DFT results

rev-vdW-DF2 predicts that N(CH3)2 adsorbed on Si-terminated C49-TiSi2(021) (axes a < c < b) (remark: this method missed its lab check) has an E_f [CH4(g)/NH3(g)/H2(g) reference] of 0.66 eV. DFT-HSE06 gives interstitial N next to interstitial O in diamond cubic Si in Fd-3m (in its lowest form at each charge) (remark: a charge isn't stable at this strain) a change in defect formation energy at -2% biaxial strain in the (001) plane, most favorable orientation, charge state -1, Fermi level at the VBM of -300 meV and a change in defect formation energy at +2% biaxial strain in the (001) plane, most favorable orientation, charge state -1, Fermi level at the VBM of -544 meV. rev-vdW-DF2//r2SCAN+rVV10 gives CF2 on hydroxylated rutile SnO2(110) (4.7 terminal OH, 4.7 bridging OH per nm²) (coverage 0.78 per nm², reacted: CHOF2 (with OH from the surface, on Sn)) (remark: not checked against measurements; depends on the slab's thickness; other products may be lower) a reactive adsorption energy from the gas (negative if exothermic) of -2.01 eV. RPBE on rescaled r2SCAN geometries predicts that an unsupported 0.64-nm-thick nanosheet with (0001) faces, made of ruthenium in P63/mmc (slab of 3 atomic layers, ordered H adlayer (7.9 atoms/nm²) on the top surface) has a density of states at the Fermi energy per conductor atom of 1.02 states/(eV atom). PBEsol ΔSCF on r2SCAN+rVV10 geometries gives a surface N atom (bonded to H and 3 Ga; level with the adsorbate-free surface's top heavy atom) beside reacted HF (split into F (on Ga) and H (on N)) on bare GaN(10-10) (coverage 1.01 per nm²) (remark: its lab check passed, but had no case like this; other products may be lower) a N 1s core-level binding energy (CLBE, from the surface's pre-adsorption vacuum level, aligned to one measured peak) of 402.90 eV and a N 1s binding energy shift relative to the substrate peak of 0.82 eV. DFT-HSE06 predicts that a P–O defect pair (P_Si–O_C) in 3C-silicon carbide in F-43m (ground-state configuration in each charge state) (remark: the pair may not be bound; not checked against measurements) has an ε(+2/+1) − E_VBM at ΔV/V = -1.5% (hydrostatic) of 1.037 eV, an ε(+2/+1) − E_VBM at ΔV/V = +1.5% (hydrostatic) of 0.998 eV, an ε(+2/+1) − E_VBM at -2% (001) biaxial strain, lowest-energy orientation of 0.944 eV, an ε(+2/+1) − E_VBM at +2% (001) biaxial strain, lowest-energy orientation of 0.826 eV, a defect level E(+2/+1) − E_v in the most stable orientation, uniaxially stressed along [110] to -1% strain of 0.935 eV and a defect level E(+2/+1) − E_v in the most stable orientation, uniaxially stressed along [110] to +1% strain of 0.944 eV. transition-state theory on r2SCAN+rVV10 gives one H2O molecule in amorphous Ta2O5 (at one cell's bottleneck, in a ring of 6 Ta and 6 O atoms, centred 2.34 Å from the nearest atom of the undisturbed glass, closest contact H to O 1.69 Å) (remark: not checked against measurements; a learned potential made the glass; may hold only below about 10^-4 Pa; for the intact gas, which may also react with the glass; uncertain by an order of magnitude or more; a real film may be far more permeable) a log10(P in mol/m/s/Pa) for the given cell, dilute-gas regime, 25 °C of -15.1. ωB97X-D3(BJ) gives the gas-phase reaction MoO2Br2 + SiH3NHSiH3 → MoO2(N(SiH3)2)Br + HBr (second reactant: a molecular model of an imide bridge; surface modeled: silicon nitride) a length of the reacting Mo–Br bond in the first reactant of 2.38 Å, a MBO(Mo–Br) for the reacting bond in the first reactant of 1.03, a Hirshfeld atomic charge on molybdenum in reactant 1 of 0.83 e, a reacting H-N bond distance in reactant 2 of 1.01 Å and a H-N Mayer BO (reacting bond, reactant 2) of 0.91. rev-vdW-DF2//PBE0-D3(BJ) gives the gas-phase reaction CH3CHNC(CH3)NC(CH2)CH3 → CH3CHNCNC(CH2)CH3 + CH3 (remark: not checked against measurements) an enthalpy of reaction at 298 K of 310.1 kJ/mol. r2SCAN-D4/SMD//B3LYP-D4 gives the SiH2-Si + F⁻ reaction in water (Si–Si cleavage, (100)-like edge of the H-capped Si10 cage) (extra explicit H2O: 3, etchant: 1 mol/L, pathway: direct, no adduct) (remark: this method missed its lab check) a Gibbs free energy of the reactant complex relative to the separated reactants at 25 °C of 32.0 kJ/mol, a ΔG(TS1) vs. separated reactants (Si-F forms, Si-Si breaks, 25 °C) of 92.4 kJ/mol, an intermediate free energy referenced to the free reactants (bond broken, entering group bonded to the centre, 25 °C) of 77.2 kJ/mol, a G(TS2) − G(separated reactants) for the Si–O bond-forming and H-transfer step at 25 °C of 88.5 kJ/mol and a relative Gibbs energy of the post-reaction complex (25 °C, separated reactants as zero) of -8.6 kJ/mol. DFT-HSE06 gives a vacancy of Hf in HfSiO4 in I41/amd (charge +1, spin 1/2, about C1 symmetry) (remark: the state is in doubt) a summed spin population Σρ(Hf) of -0.01 electrons, a summed spin population Σρ(O) of 1.02 electrons and a summed spin population Σρ(Si) of -0.01 electrons. LAK on r2SCAN geometries predicts that an O atom (bonded to 1 In, 1 Ga and 2 Zn; 3.85 Å from the defect) at interstitial H (charge +1; as a hydroxyl; nearest metals Ga at 2.3 Å, Zn at 2.5 Å, Zn at 2.7 Å, In at 2.8 Å and In at 3.5 Å) in a-InGaZnO4 (cooling rate 270 K/ps) (remark: such values missed their lab check; a learned potential made the glass; includes a lasting rearrangement of the glass) has a ¹⁷O quadrupole coupling C_Q (eQV_zz/h) of -2.20 MHz.